{"compound": "SbSBr", "space_group": "C2/m", "observed": "SbSBr (Pnma): band gap = 2.2 eV (single crystal, photoconductivity spectrum), density = 4.94 g/cm³ (298 K, X-ray)", "method": "HSE06+D3", "computed smallest direct gap [eV]": 2.24, "calculated density [g/cm3]": 5.08, "signed distance to the hull of all other phases (positive above) [meV atom⁻¹]": 20}
{"compound": "Tm2O2S", "space_group": "P-3m1", "method": "HSE06", "remark": "4f levels left out", "computed smallest direct gap [eV]": 4.24}